r2SCAN+D3(BJ) predicts that Hf3S5Se in Cm has a volume of 22.7 Å³/atom. PBEsol+SOC predicts that the (110) surface of NpTe in Fm-3m (6.5 Å film) has a density of states within about 0.2 eV of the Fermi level of 3.603 states/eV per atom, a largest spin moment on one atom of 3.857 μB and a largest orbital moment on one atom, in size of 4.028 μB. MS-PBEl gives F substituting for O (site 2 of 2) in Cs4O5At in I4 (1 in 15) (remark: doubtful: it includes the strain energy of another functional's geometry) a substitution energy of -3.19 eV. optB86b-vdW gives AlN in F-43m a shear modulus (Hill average) of 121.8 GPa, a Young's modulus (Hill average) of 303.4 GPa, an elastic constant C11 of 287.8 GPa, an elastic constant C12 of 154.4 GPa, an elastic constant C44 of 182.1 GPa and a Poisson's ratio (Hill average) of 0.246. As measured, AlN (P63mc) has a shear modulus of 126 GPa (ceramic, hot-pressed) and a Poisson's ratio of 0.24 (ceramic). As measured, AlN (phase not stated) has a Young's modulus of 320 GPa (ceramic, density 3.0 g/cm3). r2SCAN+SOC gives Hf2GaC in R-3m a density of states within about 0.4 eV of the Fermi level of 0.282 states/eV per atom. HSE06 hybrid DFT predicts that the (101) surface of VWSn in I4/mmm (12.5 Å film) has a density of states within about 0.2 eV of the Fermi level of 0.585 states/eV per atom. vdW-DF-C09 predicts that ScHfIrPd(110) in F-43m (4.6-Å-thick slab) has a work function of 3.41 eV. rVV10 predicts that a sheet of TiS3 in Cmcm (3 layers) has an ionization energy of 5.51 eV.